Task: estimate the r2SCAN result for CuFeNi₂Ru₂ (space group C2) (remark: not the ground state; doubtful).
Answer: energy of mixing from Ru3Ni2Cu and Fe3Ni2Cu in the C2 structure 62.90 meV/atom